First-principles data

Q: What does DFT-PBE give for GaAlIn2P3As [No. 6]?
A: The energy of mixing from In2Ga2P3As and In2Al2P3As in the R3m structure is 1.065 meV/atom.